At the DFT-r2SCAN level, Sc2MgZrB4N2 (R-3m) shows a density of 4.34 g/cm³, an energy above competing phases of 83 meV/atom, a cohesive energy of 6.17 eV/atom and a states at Fermi level of 0.08 per eV per atom. According to DFT-PBEsol, Hf4InGaC2 (P-6m2) has a density of 11.56 g/cm³, an energy above competing phases of 8 meV/atom and a states at Fermi level of 0.26 per eV per atom.